The (001) surface of MoAlB MAB phase in Cmcm (4.6 Å film) was studied in DFT-PBEsol, where its near-Fermi-level density of states (DOS, window half-width ≈ 0.2 eV) equals 0.664 states/eV per atom.